Calculated properties

Ca₄BiNTe in Cmcm, n-type conduction by r²SCAN + spin-orbit coupling (remark: The undoped crystal's own electrons and holes change the coefficient by 10 μV/K or more up to 10¹⁸ per cm³ at 900 K, and the second set's often at heavier doping and lower temperature too. Those values hang on the gap, and on giving electrons and holes the same relaxation time. r2SCAN usually makes a gap too narrow. HSE06 gives these bands a gap of 0.87 eV) -> Seebeck coefficient at 600 K and a carrier concentration of 1e+18 cm⁻³ -458 μV/K, Seebeck coefficient at 600 K and a carrier concentration of 1e+19 cm⁻³ -268 μV/K, Seebeck coefficient at 600 K and a carrier concentration of 1e+20 cm⁻³ -107 μV/K
TlDySe₂ in R-3m, n-type conduction by HSE06 hybrid DFT -> Seebeck coefficient at 600 K and a carrier concentration of 1e+18 cm⁻³ -712 μV/K, Seebeck coefficient at 600 K and a carrier concentration of 1e+19 cm⁻³ -514 μV/K, Seebeck coefficient at 600 K and a carrier concentration of 1e+20 cm⁻³ -319 μV/K, Seebeck coefficient at 600 K and a carrier concentration of 1e+21 cm⁻³ -141 μV/K
AgAl₃As₂Se₂ in P-4m2, n-type conduction by HSE06 + spin-orbit coupling -> Seebeck coefficient at 600 K and a carrier concentration of 1e+18 cm⁻³ -417 μV/K, Seebeck coefficient at 600 K and a carrier concentration of 1e+19 cm⁻³ -243 μV/K, Seebeck coefficient at 600 K and a carrier concentration of 1e+20 cm⁻³ -138 μV/K
Sr₂AgCuO₄ in P4/mmm, valence-band holes by HSE06 + spin-orbit coupling -> Seebeck coefficient at 600 K and a carrier concentration of 1e+18 cm⁻³ 29 μV/K, Seebeck coefficient at 600 K and a carrier concentration of 1e+19 cm⁻³ 29 μV/K, Seebeck coefficient at 600 K and a carrier concentration of 1e+20 cm⁻³ 29 μV/K, Seebeck coefficient at 600 K and a carrier concentration of 1e+21 cm⁻³ 28 μV/K
ordered GeTe₀.₈₇₅Se₀.₁₂₅ in R3m, valence-band holes by HSE06 + spin-orbit coupling -> Seebeck coefficient at 600 K and a carrier concentration of 1e+18 cm⁻³ 539 μV/K, Seebeck coefficient at 600 K and a carrier concentration of 1e+19 cm⁻³ 383 μV/K, Seebeck coefficient at 600 K and a carrier concentration of 1e+20 cm⁻³ 195 μV/K, Seebeck coefficient at 600 K and a carrier concentration of 1e+21 cm⁻³ 53 μV/K
Ag₂HgSiS₄ in Pmn2₁, n-type conduction by HSE06 + spin-orbit coupling -> Seebeck coefficient at 600 K and a carrier concentration of 1e+18 cm⁻³ -394 μV/K, Seebeck coefficient at 600 K and a carrier concentration of 1e+19 cm⁻³ -205 μV/K, Seebeck coefficient at 600 K and a carrier concentration of 1e+20 cm⁻³ -69 μV/K
monoclinic Li₂SO₄, valence-band holes by r²SCAN + spin-orbit coupling (remark: The holes are so heavy that they may hop rather than move in bands, which the calculation assumes) -> Seebeck coefficient at 600 K and a carrier concentration of 1e+18 cm⁻³ 881 μV/K, Seebeck coefficient at 600 K and a carrier concentration of 1e+19 cm⁻³ 683 μV/K, Seebeck coefficient at 600 K and a carrier concentration of 1e+20 cm⁻³ 485 μV/K, Seebeck coefficient at 600 K and a carrier concentration of 1e+21 cm⁻³ 287 μV/K
TiFeRhAl in F-43m, valence-band holes by HSE06 + spin-orbit coupling -> Seebeck coefficient at 600 K and a carrier concentration of 1e+18 cm⁻³ 604 μV/K, Seebeck coefficient at 600 K and a carrier concentration of 1e+19 cm⁻³ 407 μV/K, Seebeck coefficient at 600 K and a carrier concentration of 1e+20 cm⁻³ 218 μV/K, Seebeck coefficient at 600 K and a carrier concentration of 1e+21 cm⁻³ 77 μV/K